Simulation summary

| compound | space group | functional | density of states within about 0.4 eV of the Fermi energy [states/eV per atom] |
|---|---|---|---|
| FeCo | #187 | DFT (PBEsol) | 1.858 |